Calculated properties

Q: What does G0W0 with spin-orbit coupling give for triclinic ordered Sb$_2$Se$_{2.25}$S$_{0.75}$ (space group P-1, No. 2)?
A: The calculated bandgap energy is 1.47 eV.

Q: What does r2SCAN give for orthorhombic IrCu$_{48}$Sn$_{15}$ (space group Fmm2, No. 42)?
A: The calculated bandgap energy is 0.00 eV.

Q: What does r2SCAN give for monoclinic GeVTe$_6$ (space group C2, No. 5)?
A: The calculated bandgap energy is 0.00 eV.

Q: What does r2SCAN+rVV10 give for orthorhombic BaBi$_2$ (space group Cmcm, No. 63)?
A: The calculated bandgap energy is 0.00 eV.

Task: estimate the r2SCAN result for orthorhombic Gd$_2$Ni$_2$Al (space group Immm, No. 71).
Answer: calculated bandgap energy 0.00 eV

In the lab, RbBr (Fm-3m) shows a band gap of 7.7 eV (single crystal).
Task: estimate the HSE06 result for B1 RbBr.
Answer: calculated bandgap energy 5.53 eV

Q: What does r2SCAN give for monoclinic Ba$_2$Cu$_2$ZrSe$_5$ (space group C2/m, No. 12)?
A: The calculated bandgap energy is 0.19 eV.

Q: What does HSE06 give for monoclinic LiSbBr$_4$ (space group P2/m, No. 10)?
A: The calculated bandgap energy is 2.42 eV.

Q: What does r2SCAN+rVV10 give for SrInBi (space group Pnma)?
A: The calculated bandgap energy is 0.00 eV.

Task: estimate the HSE06 result for CaLa2Se4 (space group I-42d).
Answer: calculated bandgap energy 2.63 eV

Task: estimate the r2SCAN+rVV10 result for Li2SiO3 (space group Cmc21).
Answer: calculated bandgap energy 6.03 eV

Q: What does G0W0 with spin-orbit coupling give for GeAs4Se8 (space group F-43m)?
A: The calculated bandgap energy is 0.91 eV.

Task: estimate the HSE06 result for rhombohedral ordered Mg$_{0.5}$Hg$_{0.5}$O (space group R-3m, No. 166).
Answer: calculated bandgap energy 1.08 eV

Task: estimate the HSE06 result for CuZnGaTe3 (space group Cm).
Answer: calculated bandgap energy 1.10 eV

Task: estimate the HSE06 result for monoclinic Dy$_3$BiO$_3$ (space group C2/m, No. 12) (remark: 4f levels left out).
Answer: calculated bandgap energy 0.69 eV

Task: estimate the HSE06 result for triclinic Pb$_{27}$RhTi$_2$O$_{33}$ (space group P1, No. 1).
Answer: calculated bandgap energy 1.21 eV

Task: estimate the HSE06 result for monoclinic ordered Hg$_{0.5}$Cd$_{0.5}$Te (space group C2/m, No. 12).
Answer: calculated bandgap energy 0.39 eV

Task: estimate the PBE0 result for triclinic Zn$_6$VO$_4$(PO$_4$)$_3$ (space group P1, No. 1).
Answer: calculated bandgap energy 6.13 eV

Task: estimate the r2SCAN+rVV10 result for Ba2SiTe4 (space group P21/m).
Answer: calculated bandgap energy 1.41 eV

As measured, Bi2O3 (P21/c) has a band gap of 2.8 eV (approximate).
Task: estimate the HSE06+D3 result for α-Bi$_2$O$_3$ (space group P2$_1$/c, No. 14).
Answer: calculated bandgap energy 3.32 eV

Q: What does G0W0 with spin-orbit coupling give for rhombohedral CdAlSbS (space group R3m, No. 160)?
A: The calculated bandgap energy is 1.12 eV.

Q: What does r2SCAN give for orthorhombic CaRhAs$_2$ (space group Cmcm, No. 63)?
A: The calculated bandgap energy is 0.00 eV.

Q: What does r2SCAN give for triclinic Zn$_8$CrTa$_7$O$_{28}$ (space group P1, No. 1)?
A: The calculated bandgap energy is 1.10 eV.

Task: estimate the r2SCANh result for monoclinic Sn$_7$VO$_{16}$ (space group C2, No. 5).
Answer: calculated bandgap energy 2.11 eV